| formula | space group | case | functional | remark | result |
|---|---|---|---|---|---|
| SiH2N(C(CH3)(NCH(CH3)2))(CH(CH3)2) on a CoSi(100) surface with Co and Si atoms in its terminating layer | - | - | optB88-vdW//rev-vdW-DF2 | the same calculation in rev-vdW-DF2 missed its lab check | E_f (vs. CH4(g), NH3(g), SiH4(g), H2(g)) 3.86 eV |
| a shorted capacitor of wurtzite GaN (0001) between N-ended WN(0001) electrodes | - | 8 cation planes thick, NiAs-type WN strained to fit the film, abrupt single-domain model, planes counted from the interface that the polarization points away from | r²SCAN+rVV10 | not checked against measurements; an electrode reconstructed | out-of-plane polar cation–anion displacement in cation layer 7 0.64 Å; out-of-plane polar cation–anion displacement in cation layer 8 0.66 Å |
| step from cyclo[C(CH(CH2)2)CHCC(CH3)(O)CHCH]* and O* (initial state) to cyclo[C(CH(CH2)2)CCHC(CH3)(O)CCH]* and OH* (final state) on the Ru(10-15) facet | - | - | harmonic transition-state theory on r²SCAN+rVV10//rev-vdW-DF2 | the same calculation in rev-vdW-DF2 missed its lab check on barriers | log10 of the site-normalized forward rate constant in s⁻¹ at unit coverages, 200 °C -1.6; log10 of the site-normalized forward rate constant in s⁻¹ at unit coverages, 300 °C 1.0; log10 of the site-normalized forward rate constant in s⁻¹ at unit coverages, 400 °C 2.8; 300 °C reverse rate constant per site at unit coverages, log10(k/s⁻¹) 3.4 |
| (2×1)-reconstructed Si(100) carrying one Cl on every dimer atom | - | etch step (*Si)2GeCl2 + HCl(g) → (*Si)GeCl3 + *SiH (HCl breaking the Ge-Si back bond; once the site has reacted with 1 Cl2; Ge in place of the reacting Si atom), A = 1.18 nm² per surface cell | HSE06-D3(BJ)//r²SCAN+rVV10 | not checked against measurements; includes the strain of a crowded layer | energy of adsorption before the reaction step (negative if bound) -0.27 eV; reaction energy referenced to the separated reactants -0.65 eV |
| amorphous Al2O3 film surface with an areal OH density of 7.2/nm² | - | tetrakis(dimethylamido)hafnium adsorbed on a full inhibitor layer of acetylacetone (enol) (bound by Hacac + OH* → C5H7O2* + H2O; 3.6 per nm²), less one molecule per cell,, slab cell with a surface area of 1.11 nm² | optB88-vdW//r²SCAN+rVV10 | not checked against measurements; one patch of a glass that a learned potential made; the slab has a lower form | adsorption energy for molecular (undissociated) adsorption, negative if favourable -1.07 eV |
| the reaction CH3NCH* → CH2NCH* + H* on Al-terminated θ-CuAl2(001) | - | - | harmonic transition-state theory on rev-vdW-DF2 | this method missed its lab check on barriers | log10 k_f(200 °C) in s⁻¹ 4.0; log10 k_f(300 °C) in s⁻¹ 5.4; log10 k_f(400 °C) in s⁻¹ 6.4; 300 °C reverse rate constant per site at unit coverages, log10(k/s⁻¹) 8.2 |
| Mo adatom on free-standing single-layer 1T-PtSe2 with a V_Pt monovacancy | - | - | RPBE on r²SCAN+rVV10 geometries | the same calculation in r2SCAN+rVV10 missed its lab check; a much deeper state that heals the lattice may be missing; a lower state that displaces an atom of the sheet isn't counted | binding energy at the most stable site, relative to the free atom (positive = bound) 5.45 eV; energy at the global minimum site vs. adatom on the pristine sheet -4.29 eV |
| H2(ads) → 2 H(ads) on Rh(111) covered with 3.0 PF3 nm⁻² | - | lateral cell area: 1.01 nm² | r²SCAN+rVV10//rev-vdW-DF2 | not checked against measurements; it may split as it lands; the slab's lower magnetic state isn't used | ΔE_r (each adsorbed species calculated separately) -0.61 eV |
| gaseous SiHMe | - | name: hydrido(methyl)silicon | r²SCAN-D4//ωB97X-D3(BJ) | not checked against measurements | IP_vert 8.50 eV; first adiabatic ionization energy 8.08 eV; vertical EA 0.88 eV; vertical detachment energy of the anion 0.99 eV |
| reaction SeI3(g) + e⁻ → SeI2⁺(g) + I(g) + 2e⁻ | - | - | CCSD(T)//ωB97X-D3(BJ) | not checked against measurements | thermodynamic energy threshold E_thr at 0 K 8.74 eV |
| TiCl3 adsorbed on N/Ti-terminated TiN(100) | - | - | RPBE//rev-vdW-DF2 | the same calculation in rev-vdW-DF2 missed its lab check | chemisorption or physisorption energy (negative if bound) -1.82 eV; energy of formation from Ti(s), HCl(g) and H2(g) -4.65 eV |
| one S atom on suspended graphene with a hexagonal hexavacancy whose 6 edge carbons are substituted with O | - | - | r²SCAN+rVV10 | assumes that the spin changes freely | zero-point correction to the barrier to pass through the sheet from where it lands -0.03 eV |
| shorted Hf0.5Zr0.5O2-based FeCAP (Pca21 phase, (111) orientation) with Pt(111) electrodes | - | 6 cation planes thick, ordered alloy, fcc Pt strained to fit the film, abrupt single-domain model, polarization counted from cubic fluorite, polarized from bottom to top, with one O vacancy in the outermost layer at the top interface, one per 45 Å², neutral cell, planes counted from the interface that the polarization points away from | r²SCAN+rVV10 | not checked against measurements; an electrode reconstructed | out-of-plane polar cation–anion displacement in cation layer 1 0.12 Å; out-of-plane polar cation–anion displacement in cation layer 2 0.17 Å; out-of-plane polar cation–anion displacement in cation layer 3 0.16 Å; out-of-plane polar cation–anion displacement in cation layer 4 0.16 Å; out-of-plane polar cation–anion displacement in cation layer 5 0.16 Å; out-of-plane polar cation–anion displacement in cation layer 6 0.23 Å |
| the reaction CH3NH* → CH3* + NH* on Sc/Si-terminated ScSi(010) (axes c < a < b) | - | - | RPBE//rev-vdW-DF2 | not checked against measurements; the program warned about an electronic state | ΔE_r (each adsorbed species calculated separately) 0.17 eV |
| a-SiO2 with OH:Si = 1:6 (Si36O75H6 cell) | - | reaction Si-O + H2O → Si-OH + H-O of one molecule with one Si-O bond, single 1.64 Å bond picked for low TS energy, attacked Si 4-fold coordinated by O, leaving O 2-fold coordinated by Si, bond angle at that O 120° | PBE0-D3(BJ) on r²SCAN+rVV10 geometries | the glass is a bond-switching model | calculated gamma-point energy gap of the simulation cell before exposure to the molecule 8.18 eV; calculated Γ-point band gap of the supercell in the pre-reaction complex 7.34 eV; calculated gamma-point energy gap of the simulation cell at the TS geometry 8.02 eV; calculated zone-center band gap of the reacted supercell 8.05 eV |
| reaction AlCpCl2* → AlCl2* + (Cp)* on Al/Sc-terminated Al3Sc(111) | - | - | RPBE//rev-vdW-DF2 | this method puts whole depositions too far uphill | ΔE_r (each adsorbed species calculated separately) -0.74 eV |
| HfZrO4 | Pc | interstitial O next to interstitial O, polar orthorhombic phase, Hf and Zr in alternate (001) planes, charge 0, on the O site with 2 Zr at 2.04 to 2.16 Å and 1 Hf at 2.13 Å, atom: Zr with 8 O at 2.03 to 2.31 Å, 2.1 Å from the defect | DFT-r2SCAN | - | ground-state partial charge on zirconium from Bader analysis 2.65 e; Bader charge difference Δq of Zr (defective minus pristine crystal) -0.02 e |
| amorphous In-Ga-Zn oxide (In:Ga:Zn = 10:1:1) | - | O atom (bonded to 3 In and 1 Zn; 3.64 Å from the defect) at an O vacancy (charge 0; the missing O was bonded to 2 In and 1 Zn; nearest metals In at 1.7 Å, In at 1.9 Å, Zn at 2.1 Å, In at 3.4 Å and In at 3.5 Å) | HSE06 on r²SCAN geometries | such values missed their lab check; a learned potential made the glass; it may ionize in a larger cell | nuclear quadrupole coupling constant C_Q of ¹⁷O 2.08 MHz |
| zinc-blende GeSi | F-43m | Br on Ge's site | DFT-HSE06 | a lower state may be missing | (+1/0) defect level above the top of the valence band 0.73 eV; (+1/0) defect level below the bottom of the conduction band 0.36 eV |
| La-substituted polar orthorhombic ZrO2 with La on 6.25% of cation sites, having compensating vacancies on 1.56% and uncompensated vacancies on 1.56% of its O sites | - | zero stress, single Zr30La2O62 SQS cell, homogeneous polarization switching with polar and spacer layers interchanged | DFT (LDA) | not checked against measurements | barrier height for polarization switching 41.7 meV per formula unit; energy of the switched state relative to the initial state, with the dopant sites unchanged 34.7 meV per formula unit; spontaneous polarisation along c, taken as half the switched charge 48.5 μC cm⁻² |
| ZrO2:Y (Pca2₁, 12.5% cation-site substitution, 3.12% of O sites vacant for charge balance) | - | fully relaxed, one Zr28Y4O62 special quasirandom structure (SQS), single-domain, x_1 along the long axis and x_3 along P, with P referenced to fluorite | r²SCAN+rVV10 | not checked against measurements; a more distorted form of the stress-free polar phase is lower | piezoelectric constant e33 -1.02 C/m²; piezoelectric constant e31 -0.22 C/m²; piezoelectric constant e32 -1.27 C/m²; piezoelectric constant e15 0.04 C/m²; piezoelectric constant e24 0.79 C/m² |
| Si dangling bond (backed by two O and one Si) with added H near the interface of SiO2 on Si(001) (model 2) | - | a-SiO2 side of interface 1, d = 0.9 Å | DFT-HSE06 | one site in one model; the defect moves or rebonds away from this site; a lower structure may be missing; this method missed its lab check | energy required to remove H as a free atom with E_F at the top of the Si valence band 1.98 eV; binding energy E_b with respect to a free H atom (E_F at Si mid-gap, E_b > 0 if bound) 2.54 eV; E_bind (isolated H atom reference, E_F = E_CBM(Si), > 0 if bound) 3.11 eV |
| an isolated pair of neutral Pt and Bi atoms | - | lowest electronic state found, relative to the separate atoms | scalar-relativistic CCSD(T) | not checked against measurements; lacks spin-orbit coupling, which matters here | interaction energy at a separation of 1.2 Å 166.8 eV; interaction energy at a separation of 1.3 Å 108.2 eV; interaction energy at a separation of 1.4 Å 69.36 eV; interaction energy at a separation of 1.5 Å 43.72 eV; interaction energy at a separation of 1.6 Å 26.57 eV; interaction energy at a separation of 1.8 Å 8.089 eV |
| BaTiO3 (perovskite, 8 f.u. cell, 3 Zr in place of Ti) | - | single SQS, zero stress, space group Cm, pseudocubic a ≤ b ≤ c | DFT-PBEsol | the same calculation in PBEsol on the r2SCAN+rVV10 structure missed its lab check | electronic contribution to the permittivity along a 5.51; optical dielectric constant along the b axis 5.36; optical-frequency dielectric constant for E ∥ c 5.36 |